LDA predicts that Pb<sub>2</sub>SSe (110) (space group #99) (film thickness 9.2 Å) has an electron affinity of 4.1 eV.
RPBE predicts that the (110) surface of BN (space group F-43m) (8.9 Å film) has an electron affinity of 4.2 eV. Experimentally, BN (cubic, F-43m) has an electron affinity of -0.3 eV.
PW91 gives Al<sub>2</sub>InN<sub>3</sub> (110) (space group #36) (film thickness 9.8 Å) an electron affinity of 3.6 eV.
PBEsol+D3(BJ) gives hexagonal cadmium telluride (10-10) (film thickness 12.1 Å) an electron affinity of 4.2 eV. In experiments on CdTe (F-43m), the electron affinity is 4.5 eV (300 K).
PBEsol gives CdSrF<sub>4</sub> (11-20) (space group #166) (film thickness 5.9 Å) an electron affinity of 2.6 eV.
PBEsol predicts that GeSi<sub>3</sub> (11-20) (space group #156) (15.6 Å layer with hydrogen surface passivation) has an electron affinity of 3.6 eV.
PBE predicts that the (100) surface of YSc4N5 (space group C2/m) (13.9 Å film) has an electron affinity of 3.6 eV.
PBEsol+D3 predicts that cubic gallium(III) nitride (110) (film thickness 9.5 Å) has an electron affinity of 4.2 eV. As measured, GaN (P63mc) has an electron affinity of 4.1 eV (n-type).
PBEsol predicts that scheelite-type zirconium germanate (001) (film thickness 7.9 Å) has an electron affinity of 3.6 eV.
WC gives orthorhombic lead(II) chloride (100) (film thickness 15.1 Å) an electron affinity of 2.7 eV.
PBEsol gives PbCaS<sub>2</sub> (11-20) (space group #166) (film thickness 6.1 Å) an electron affinity of 3.6 eV.
PBEsol predicts that the (100) facet of BaZnOS (barium zinc oxysulfide) (space group #63) (film thickness 9.8 Å) has an electron affinity of 2.5 eV.
HSE06@PBE predicts that the (100) surface of GaAl2P3 (space group I-4m2) (7.8 Å film) has an electron affinity of 4.0 eV.
PW91 gives SnGeSi<sub>4</sub> (010) (space group #44) (6.1 Å layer with hydrogen surface passivation) an electron affinity of 3.5 eV.
PBEsol gives Ca<sub>2</sub>SbBr (11-20) (space group #187) (film thickness 10.6 Å) an electron affinity of 3.3 eV.
PBE gives the (0001) facet of Sc<sub>2</sub>O<sub>3</sub> (scandia) (space group #167) (film thickness 9.6 Å) an electron affinity of 3.8 eV.